Calculated properties

r²SCAN+rVV10 gives the etch step (*O)SiF3 + HF(g) → *OH + SiF4(g) (HF breaking the last Si-O back bond; once the site has reacted with 2 HF) on α-cristobalite SiO2(101) with 4.9 F per nm² (1.63 nm² cell) a barrier ZPE correction (referenced to the adsorbed initial state) of -0.07 eV, a ZPE correction to ETS (referenced to the separated reactants) of 0.00 eV, a ZPE correction to E_ads (before reaction) of 0.08 eV and a ZPE(separated products) − ZPE(separated reactants) of 0.07 eV.

r2SCAN gives an O atom (bonded to 1 In and 3 Zn at 1.85 to 2.24 Å) in amorphous-phase InGaZnO4 (defect-free, melt-quenched sample 4) (remark: such values missed their lab check; a learned potential made the glass) a ¹⁷O quadrupolar coupling constant C_Q of 3.17 MHz and a quadrupolar asymmetry of 0.59.

rev-vdW-DF2//r²SCAN+rVV10 predicts that the ligand transfer Cl* + Hhfac → hfac* + HCl, which hands hfac to a top Hf atom (originally bonded to 4 O and 3 Cl) on chlorinated m-HfO2(-111), Cl areal density 9.2 × 10¹⁴ cm⁻² (1.31 nm² supercell) (remark: r2SCAN+rVV10 missed its lab check on barriers; a lower path may exist; includes the strain of a crowded layer; the saddle may be that of another motion) has an energy barrier from the adsorbed state of 1.31 eV, a transition-state energy relative to the separated reactants of 0.86 eV and an effective activation energy Ea,eff (largest uphill climb from any state to a later one, desorption included) of 1.31 eV.

rev-vdW-DF2 predicts that (CH3)3CN on O-precovered Mo(110) (9.1 O/nm²) (supercell area of 1.75 nm²) has a shortest interfacial N–Mo bond, adsorbate N to surface Mo of 2.07 Å, a longest C-C bond length in the adsorbate of 1.54 Å and a d_C–N of the adsorbed species of 1.51 Å.

DD-PBE0 on HSE06 geometries gives an interstitial Zr atom in Si (charge +2, spin 1, about C3v symmetry, nucleus: Si with 4 Si at 2.35 to 2.53 Å and 1 Zr at 2.79 Å, 2.79 Å from the atom with the most spin, mean of 3 alike) a net spin within the atom's Voronoi cell of 0.076 electrons.

r2SCAN predicts that a recoiling N atom in Si3N4 (β-Si3N4 type, PKA site: off 3-fold axes, CN = 3 (Si), cell: 182 atoms, 0 K, PKA direction: [-0.17 0.03 0.14 1], angle to a PKA→neighbor bond vector = 56°, impact parameter b = 1.4 Å for Si at 1.0 Å along the recoil direction, E_PKA = 20.6 eV, one trajectory) (remark: not checked against measurements) has a stored energy of the relaxed damage of 9.97 eV.

transition-state theory on optB88-vdW//r²SCAN+rVV10 gives HfCl4 adsorbed on a full inhibitor layer of bis(dimethylamino)dimethylsilane (bound by SiMe2(NMe2)2 → SiC6H17N2* + ½ H2; 1.9 per nm²) on Ru(0001) (clean surface) (surface cell area 1.57 nm²) (remark: not checked against measurements; with estimated vibrations) an Arrhenius Ea for molecular desorption at 250 °C of 0.79 eV, a log10(k_des/s⁻¹) for molecular desorption at 150 °C of 8.1, a log10(k_des/s⁻¹) for molecular desorption at 250 °C of 10.0 and a log10(k_des/s⁻¹) for molecular desorption at 350 °C of 11.2.

r²SCAN+rVV10 gives Re_5 cluster supported on a WSe2 monolayer (lowest-energy 3D or upright configuration) a minimum Re–Re distance within the cluster of 2.27 Å, a shortest distance to a surface Se atom of 2.41 Å, a Q_Bader of the cluster of 0.61 e, a Hirshfeld-partitioned net spin moment on the supported cluster of 0.7 μ_B and an E_adh (vs. isolated cluster at its as-adsorbed geometry, positive if bound) of 4.05 eV.